Simulation summary

| formula | symmetry | case | theory | substitution energy [eV] |
|---|---|---|---|---|
| L12 Pd3Ti | - | point defect Si_Pd, 1 in 24 | r2SCAN+rVV10 | 1.61 |
| CdCu2SiS2Te2 | Fmm2, No. 42 | point defect Bi_Te, 1 in 8 | PET-OMat-S (machine-learned potential) | 1.30 |